Computed values

monoclinic HfO2 [P21/c], Os on Hf's site, charge 0, spin 1, about C1 symmetry, nucleus: Os with 6 O at 1.94 to 2.17 Å, part of the defect and with the most spin by PBEsol on HSE06 geometries -> net spin on the atom (in its Voronoi cell) 1.395 electrons